Q: What does RPBE on rescaled rev-vdW-DF2 geometries give for substitutional Cu on a top-layer N site of the TiN(100) surface (Cu relaxes off the site) (remark: the same calculation in rev-vdW-DF2 missed its lab check on pure metals)?
A: The substitution energy (Cu taken from solid Cu, N returned to gaseous NH3 minus 3/2 H2) is 2.05 eV.

Q: What does r²SCAN ΔSCF give for a Zn atom (neighbours O at 1.90, 1.94 and 1.99 Å; H at 1.73 Å; nearest metal Ga at 2.63 Å; 1.73 Å from the defect) at an O vacancy with one H 2.8 Å away (charge -1; as H on metal; the missing O was bonded to 2 Ga and 1 Zn; the metals nearest to the vacant site are Ga at 1.5 Å, Ga at 1.5 Å, Zn at 2.6 Å, Ga at 3.5 Å and Zn at 3.5 Å) in amorphous oxide of Ga and Zn in the atomic ratio 2:1 (remark: not checked against measurements; a learned potential made the glass; metals trap two of the electrons; without the cell's charged background, about 0.2 eV higher per unit of positive charge)?
A: The core-level Zn 2p binding-energy shift (relative to its element's mean in the defect-free film) is -0.42 eV.

Task: estimate the DD-PBE0 on HSE06 geometries result for a complex of substitutional calcium on the aluminum site and a missing nitrogen atom in wurtzite AlN (charge +1, spin 1/2, about Cs symmetry, nucleus: Al with 3 N at 1.82 to 1.85 Å, with the most spin, mean of 2 alike).
Answer: quadrupole coupling eQVzz/h of ²⁷Al 21.8 MHz and net spin on the atom (in its Voronoi cell) 0.243 electrons

Q: What does optB88-vdW//rev-vdW-DF2 give for SiI3CH3* → SiI2CH3* + I* on the Si-terminated Mo5Si3(110) surface (remark: the same calculation in rev-vdW-DF2 missed its lab check; DFT didn't follow the whole path)?
A: The activation barrier from the adsorbed reactant is 0.13 eV and the energy of the transition state relative to the gas-phase reactant is -0.79 eV.

Task: estimate the ωB97M-V//ωB97X-D3(BJ) result for the reactant complex of the gas-phase protolysis TaH3Cp2 + CH3C(O)OH → TaH2(CH3C(O)O)Cp2 + H2 (singlet) (remark: not checked against measurements).
Answer: enthalpy at 298 K relative to the separated reactants -37.6 kJ/mol

Task: estimate the r²SCAN ΔSCF on r²SCAN+rVV10 geometries result for an N atom (in C8H19N2OW; bonded to C and W, and to Hf of the surface) of the adsorbed product of the step O-W(NtBu)2(NMe2)* + H2O → O-W(NtBu)2(OH)* + HNMe2 (earlier: W(NtBu)2(NMe2)2 binds at O-H and loses NMe2 as HNMe2) on HfO2(-111) (monoclinic, hydroxylated, 2.3 terminal OH nm⁻² + 2.3 bridging OH nm⁻²) (coverage 0.76 per nm²) (remark: not checked against measurements; the product may have lower forms).
Answer: core-level N 1s binding-energy shift (relative to N bonded to C and W in gaseous W(NtBu)2(NMe2)2) 0.18 eV, initial-state part of the N 1s shift (relative to N bonded to C and W in gaseous W(NtBu)2(NMe2)2) 1.11 eV and final-state (screening) part of the N 1s shift (relative to N bonded to C and W in gaseous W(NtBu)2(NMe2)2) -0.93 eV

Task: estimate the DD-r²SCAN + one-dimensional multiphonon theory with HSE06 coupling result for substitutional nitrogen on the oxygen site in anatase TiO2 [I41/amd] (net spin 1 μB at charge +6 and 0 μB at charge +5, in a metastable form at charge +5) (remark: it has rearranged away from the named sites; one charge is never the lowest (negative U); an unsure charge correction; from an extrapolated curve; other routes probably dominate; such values missed their lab check badly, and real capture can be far faster).
Answer: direct multiphonon capture cross-section at 300 K (electron capture at charge +6) 2.6e-15 cm²

Task: estimate the r²SCAN+rVV10 result for the reaction Si-CH3 + HBr → Si-Br + CH4 of one molecule with one Si-CH3 bond in Si30C10O55H30 supercell representing OSG (SiCOH) with 1 terminal methyl per 3 Si (at one 1.83 Å bond picked as typical, with the attacked Si bonded to 3 O and 1 C, and the leaving C to 3 H and 1 Si at angles of 110°, 111° and 111° to the bond) (remark: this method missed its lab check on reaction energies; the glass is a bond-switching model).
Answer: free energy of reaction (each gas at 1 bar, with the by-product removed to the gas, 25 °C) -0.83 eV, free energy of reaction (each gas at 1 bar, with the by-product removed to the gas, 400 °C) -0.79 eV and free energy of reaction (each gas at 1 bar, with the by-product removed to the gas, 900 °C) -0.71 eV

Q: What does r²SCAN+rVV10 give for an SnS-type monolayer of Si2SSe (Si and S above, Si and Se below) (in a form with no polar shift, on the polar form's lattice) (remark: not checked against measurements; the gap closes away from the polar form, so it's sensitive to the k-mesh; the gap closes, so it's sensitive to the k-mesh)?
A: The energy relative to the polar form is 1302.41 meV per 4-atom cell.

Q: What does ωB97M-V/SMD//B3LYP-D4 with no outer waters give for [MoO(C2O4)(OH)(H2O)2](aq) (distorted octahedral, doublet, ligand bound by 2 carboxyl O; ligand, in any protonation state: oxalate)?
A: The spin population on Mo is 0.98.

Task: estimate the transition-state theory on HSE06-D3(BJ)//r²SCAN+rVV10 with a ωB97M-V cluster correction result for the reaction O-Al(OiPr)2* + H2O → O-Al(OH)(OiPr)* + iPrOH (co-reactant's ligand exchange; following O-H* + Al(OiPr)3 → O-Al(OiPr)2* + iPrOH; the grafted Al is bonded to one O and one OH of the surface) on α-cristobalite SiO2(101) with 4.9 single silanols per nm² (1.63 nm² cell) (remark: r2SCAN+rVV10 missed its lab check on barriers; the products lie above the transition state).
Answer: log10 of the rate constant of crossing the barrier in s⁻¹ (from the adsorbed state, 100 °C) 8.5, log10 of the rate constant of crossing the barrier in s⁻¹ (from the adsorbed state, 200 °C) 9.4, log10 of the rate constant of crossing the barrier in s⁻¹ (from the adsorbed state, 300 °C) 9.9 and log10 of the rate constant of crossing the barrier in s⁻¹ (from the adsorbed state, 400 °C) 10.3

Task: estimate the PBEsol + Kubo-Greenwood result for tin atoms randomly occupying iridium lattice sites in Ir [Fm-3m] (12.0 per 100 lattice sites, atoms at rest, averaged over directions).
Answer: residual resistivity 57.3 μΩ cm and residual resistivity per defect concentration 4.8 μΩ cm per % of sites